Simulation summary

| Compound | System | Method | Remark | Highest local vibrational mode frequency of the defect (harmonic, frozen host) [cm⁻¹] | net charge on that F (Bader partitioning) [e] |
|---|---|---|---|---|---|
| F_O in amorphous In-Ga-Zn-O (In:Ga:Zn = 2:3:1) | q = +1, fluoride, d(F–Ga) = 1.89 Å, d(F–In) = 2.23 Å, 2.40 Å | r2SCAN meta-GGA | a learned potential made the glass | 497 | -0.80 |